m-hafnia, vacancy–W complex (V$_{\mathrm{Hf}}$–W$_{\mathrm{Hf}}$), charge -1, spin 1/2, about C1 symmetry, nucleus: Hf with 7 O at 2.04 to 2.24 Å, 2.22 Å from the atom with the most spin
functional: DFT-HSE06
remark: this charge is never the stable one
spin density integrated over the atom's Voronoi cell: -0.009 electrons
atomic p spin population ρ$_p$ (PAW sphere): -0.001 electrons
integrated d spin density inside the atomic PAW sphere: -0.009 electrons